Task: estimate the CCSD(T) with measured sublimation enthalpies result for the reaction Ru(CH2CHCH2)2(cod)(g) + 14 (CH3)2NNH2(g) → Ru(s) + 14 CH3NCH2(g) + 14 HCN(g) + 25 H2(g) (cod: 1,5-cyclooctadiene).
Answer: reaction enthalpy at 298 K 16.57 eV

Q: What does ωB97M-V with measured sublimation enthalpies give for the net reaction Mo(CH2CHCHCH2)3(gas) + 12 NH3(gas) → Mo(solid) + 12 HCN(gas) + 21 H2(gas) (remark: this method missed its lab check)?
A: The reaction enthalpy at 298 K is 19.52 eV.